Computed values

LaCuGe2 (001) (Cmcm), 8.4 Å thick film by HSE → vacuum work function 3.75 eV
CaNiIn2, film, in (001) orientation,, about 8 Å thick, with tin in place of the outermost indium by vdW-DF3-opt2 → vacuum work function 4.36 eV
RuCoGa2 (110) (Fm-3m), 6.2 Å thick film by LDA (remark: doubtful) → vacuum work function 5.08 eV
SrLaCu2Sb2 (11-20) (P-3m1), 8.8 Å thick film by r²SCAN → vacuum work function 3.23 eV
Mg4Sn3 (100) (Immm), 6.5 Å thick film by HSEsol → vacuum work function 3.87 eV
Ru5Co3 (P3m1), (11-20) surface, 4.0 Å film by HSE (remark: doubtful) → vacuum work function 4.20 eV
La3In2Ga (P-3m1), (10-10) surface, 18.8 Å film by LDA → vacuum work function 3.27 eV
TlFeSe2 (C2/m), (100) surface, 10.3 Å film by r²SCAN+SOC (remark: not the ground state; doubtful) → vacuum work function 4.08 eV
HfZr2Se3Te3 (Cm), two-dimensional structure, 2L by optB86b-vdW → vacuum work function 5.10 eV
Mg4CuO5 (110) (I4/mmm), 8.4 Å thick film by LDA (remark: doubtful) → vacuum work function 3.87 eV
TaSn2S4Se2, Te dopant on a S site (next to 3 Sn) in a sheet, 1 out of 12 by WC (remark: doubtful) → vacuum work function 5.51 eV
NbAu2 (Cmcm), (001) surface, 9.6 Å film by GGA-PBEsol (remark: doubtful: the cells may differ in a second way, such as a distortion that only some of them made, so their differences needn't come from the stated change) → vacuum work function 4.95 eV
CaZnGe (P-6m2), (11-20) surface, 4.2 Å film by GGA-PBEsol → vacuum work function 3.34 eV
Mo4BSi (110) (P4/mcc), 8.1 Å thick film by HSE → vacuum work function 4.15 eV
Hf2TaS3Se3, two-dimensional structure by r²SCAN (remark: doubtful) → vacuum work function 5.01 eV
Hf6FeNi (100) (I4/mmm), 11.2 Å thick film by r²SCAN → vacuum work function 3.86 eV
Ta5W (110) (P4/mmm), 9.2 Å thick film by r²SCAN+SOC → vacuum work function 4.87 eV
EuAl2Ge2 (P-3m1), (11-20) surface, 8.4 Å film by GGA-PBEsol → vacuum work function 3.59 eV
VNiGe (Pnma), (010) surface, 3.6 Å film by GGA-PBEsol → vacuum work function 4.55 eV
SrPt2SnAs (010) (P21/m), 6.7 Å thick film by HSE → vacuum work function 3.90 eV
Hf2ZnSi, film, in (010) orientation,, roughly 9 angstroms thick, using the ordered phase's crystallographic axes, outermost zinc atoms replaced by mercury by r²SCAN → vacuum work function 4.29 eV
NaTmS2 (R-3m), (11-20) surface, 3.9 Å film by GGA-PBEsol → vacuum work function 5.15 eV
CaRhIrSn2 (P4/nmm), (100) surface, 6.6 Å film by vdW-DF3-opt1 → vacuum work function 4.16 eV
ZrPt6Zn5 (Cmmm), (010) surface, 6.0 Å film by HSE → vacuum work function 4.62 eV